Simulation summary

1. Mo1 S1 Se3 Ti1 (No. 156), (0001)-plane biaxial strain: +0.8%: HISS (remark: doubtful) calculated direct gap E_g,dir 1.342 eV
2. Po1 Se2 (No. 12): HSE06+D3 (remark: doubtful: the cell's symmetry or starting geometry may have kept it from a lower structure) lowest Γ-point phonon frequency excluding acoustic modes (imaginary reported as negative) -26.10 cm^-1
3. Au4 In1 Y1 (No. 65): r²SCAN+SOC E_f -0.57 eV per atom
4. Mn4 Pd1 (No. 139): PET-OMat-S (machine-learned potential) (remark: not the ground state) bulk modulus B_0 53 GPa
5. Ge1 Si1 Sn2 (No. 156): PET-OMat-S (machine-learned potential) mean atomic volume 29.0 Å3/atom
6. YScZnIn (F-43m), on the lattice of YScAgIn: LDA electronic DOS in a window of about ±0.2 eV centered on the Fermi energy 0.825 states/eV per atom, ⟨v_F⟩ 2.794 10⁵ m/s
7. B1 Cu1 La1 N1 (No. 129): PET-OMAD-S (machine-learned potential) C11 47.89 GPa, C12 247.3 GPa, C13 87.42 GPa, C33 238.0 GPa, C44 21.07 GPa
8. Ni2 V1 (No. 63): PBEsol net magnetization 0.16 Bohr magnetons per atom